Sc4Ge2AsSe (space group R-3m), (01-18) slab
functional: DFT (r2SCAN)
surface energy: 0.77 J/m2